Calculated properties

1. AsGa, B–vacancy complex (BGa–VAs), charge +3, C3v symmetry, local vibrational mode: the highest of 2, 2-fold degenerate: PBEsol at r²SCAN's lattice harmonic frequency calculated in the 64-atom host supercell with one k-point 612 1/cm
2. dissociation of adsorbed CH3CH(CH3)OH into adsorbed CH3CH(CH3)O and H on the Ir(111) surface precovered with 1.9 MeCp ligands per nm², 1.61 nm² cell: rev-vdW-DF2 O-H separation at the saddle point for the dissociating bond 1.43 angstrom, abs(ν_imag) at the TS, rigid slab 900 1/cm, total net Bader charge of the adsorbed species in the TS geometry -0.25 e, ZPE(TS) − ZPE(reactant state) -0.18 eV
3. SeZn, Al substitutional on Zn (AlZn), charge +1, atom: Se with 1 Al at 2.41 Å and 3 Zn at 2.51 Å, 2.4 Å from the defect: DFT-r2SCAN ground-state Bader charge of Se -1.06 e, Se Bader charge variation ΔQ with respect to the perfect lattice -0.26 e
4. glassy In2O3, O atom (bonded to 4 In at 2.07 to 2.17 Å), defect-free, quenched sample 5: HSE06 on r²SCAN geometries (remark: such values missed their lab check; a learned potential made the glass) ¹⁷O quadrupole coupling constant (C_Q) 2.29 MHz
5. a-GaZnO (Ga:Zn = 1:1), Zn atom (bonded to 3 O and 1 H; to 4 O without the defect; 1.73 Å from the defect) at an O vacancy holding one H (charge -1; as H on metal; the missing O was bonded to 2 Ga and 1 Zn; nearest metals Ga at 1.2 Å, Ga at 1.7 Å, Zn at 2.7 Å, Ga at 3.5 Å and Zn at 3.6 Å): DFT-r2SCAN (remark: not checked against measurements; a learned potential made the glass; metals trap two of the electrons; without the cell's charged background, about 0.2 eV higher per unit of positive charge; with the core hole its sign may differ) initial-state ΔBE(Zn 1s) vs. the Zn mean in the defect-free film 0.26 eV, change in the atom's initial-state Zn 1s binding energy on introducing the defect 0.41 eV
6. gaseous AsH2(NiPr2), name: (diisopropylamino)arsine: G0W0@ωB97X-D3(BJ)//ωB97X-D3(BJ) (remark: not checked against measurements) E_B of occupied level 16 (numbered from the HOMO, degenerate levels grouped) 20.3 eV, E_B of occupied level 17 (numbered from the HOMO, degenerate levels grouped) 22.3 eV, E_B of occupied level 18 (numbered from the HOMO, degenerate levels grouped) 23.4 eV, E_B of occupied level 19 (numbered from the HOMO, degenerate levels grouped) 24.9 eV, E_B of occupied level 20 (numbered from the HOMO, degenerate levels grouped) 27.7 eV
7. wurtzite-type ZnO with sodium substituted on 8.33% and indium on 8.33% of the cation sites, stress-free, one quasi-random Zn40Na4In4O48 cell, lowest unconstrained path found for polarization reversal in 48 formula units: r²SCAN+rVV10 (remark: not checked against measurements) energy barrier for polarization reversal 55.4 meV per formula unit
8. Ge diffusion along the (10-11)[1-210] symmetric tilt grain boundary in hcp Ru: DFT-PBEsol (remark: the same calculation in r2SCAN missed its lab check) Ge_Ru–V_Ru pair migration barrier along [1-210] 2.08 eV, Ge_Ru–V_Ru pair migration barrier along [10-1-2] 2.77 eV
9. reaction C2* → 2 C* on Ru/Si-terminated CsCl-type RuSi(110) precovered with 12.3 Si per nm², 0.97 nm² cell: RPBE//rev-vdW-DF2 (remark: not checked against measurements; the surface itself rearranges) reaction energy for separately adsorbed reactants and products 0.28 eV
10. fluorinated rutile SnO2(110), with 9.3 F per nm², reaction Sn(HCOO)3* + F* + HCOOH(g) → Sn(HCOO)4* + HF(g) at a top Sn atom (originally bonded to 5 O and 1 F), 1.29 nm² cell: HSE06-D3(BJ)//r²SCAN+rVV10 (remark: not checked against measurements; a state may be metastable; sensitive to the slab's thickness) reaction energy ΔE for taking up the ligand 1.36 eV
11. NbC (space group Fm-3m), in tension along [110], other stresses relaxed: DFT-r2SCAN (remark: past the first instability in r2SCAN) transverse strain perpendicular to the loading direction and to [001] at 10% tensile strain -2.8 %, transverse strain perpendicular to the loading direction and to [001] at 12.5% tensile strain -3.4 %, transverse strain perpendicular to the loading direction and to [001] at 15% tensile strain -4.1 %, transverse strain perpendicular to the loading direction and to [001] at 17.5% tensile strain -4.9 %, transverse strain perpendicular to the loading direction and to [001] at 20% tensile strain -5.7 %, transverse strain perpendicular to the loading direction and to [001] at 22.5% tensile strain -6.5 %
12. amorphous mixed oxide of indium, gallium and zinc in the atomic proportions 1:4:1, Ga atom (bonded to 4 O; 3.81 Å from the defect) at an O vacancy holding one H (charge -1; as H on metal; the missing O was bonded to 1 In and 2 Ga; nearest metals Ga at 1.8 Å, Ga at 2.0 Å, In at 2.5 Å, Zn at 3.3 Å and Ga at 3.4 Å): DFT-r2SCAN (remark: not checked against measurements; a learned potential made the glass; it may ionize in a larger cell; metals trap two of the electrons, and in HSE06 such forms are almost never as stable as charge +1; without the cell's charged background, about 0.2 eV higher per unit of positive charge; with the core hole its sign may differ) initial-state ΔBE(Ga 1s) vs. the Ga mean in the defect-free film 0.01 eV, change in the atom's initial-state Ga 1s binding energy on introducing the defect 0.04 eV